LaInO3 [#156] was studied in PBEsol, where its electron effective mass equals 0.28 mₑ.
wurtzite CdS (initial structure: wurtzite) was studied in revPBE (remark: doubtful: it includes the strain energy of another functional's geometry), where its formation energy equals -0.6 eV per atom. In experiments on it, the formation enthalpy is -144 kJ/mol, or -0.746 eV/atom (298 K).